DFT results

HSE06 hybrid DFT run on CoIn5Y in P4/mmm finished: DOS near E_F (about ±0.2 eV) = 0.303 states/eV per atom
HSE12 run on C3Ti2W in Cm finished: calculated energy gap = 0.00 eV